## hexagonal Nb5Ge3, neutral interstitial germanium, 32-atom cell, Ge-rich
hybrid DFT (HSE06) results
remark: doubtful: it includes the strain energy of another functional's geometry
E_form: -1.14 eV

## Cu3In2 (space group P-3m1), (0001) face, 21.5 Å film
DFT (r2SCAN) results
remark: doubtful
N(E) within ~0.2 eV of EF: 0.306 states/eV per atom

## TaW3N4 (space group Pmm2), substitutional tin on the tungsten site (site 2 of 3), 1 in 12
hybrid DFT (HSE06) results
remark: doubtful: the cell isn't fully relaxed
N(E) within ~0.4 eV of EF: 0.221 states/eV per atom

## Lu3NiGa2In3 (space group P-62m)
DFT (PBEsol) results
E_f: -0.58 eV atom⁻¹

## Cu3Zn (space group P63/mmc), substitutional nickel on the zinc site, 1 in 6
DFT (r2SCAN) results
cell parameter a: 5.110 Å
lattice constant c: 4.175 Å
mean dopant–neighbour distance over the 12 closest atoms: 2.536 Å
relative variation of the volume per atom: -1.121 %

## In2S2Se (space group R-3m), ultrathin sheet, 1 layer
DFT (LDA) results
ionisation energy: 6.55 eV

## BaMg2Ge2 (space group I4/mmm)
DFT (PBEsol) results
N(E) within ~0.4 eV of EF: 0.356 states/eV per atom

## ScCu2InO4 (space group C2/m), Ni substituting for Cu (site 2 of 3), 1 in 8
DFT (PBEsol) results
remark: doubtful
computed largest gap near EF: 0.511 eV

## AgCu4Zn5 (space group P4/mmm), (110) surface, 6.0 Å film
r2SCAN+D3(BJ)-ATM results
E_surf: 1.54 J/m²

## Sn5Ge3P8 (space group Cm)
r2SCAN+D3(BJ) results
average volume per atom: 24.7 A^3/atom

## Pd2Au4In3, (001)-oriented film, about 8 Å thick (on the ordered crystal's own axes), with Ag for the outermost In
BEEF-vdW results
work function Φ: 4.86 eV

## Y2IrNi (space group Amm2)
DFT (PBEsol) results
lowest zone-center optical phonon frequency (negative if imaginary): 102.4 cm^-1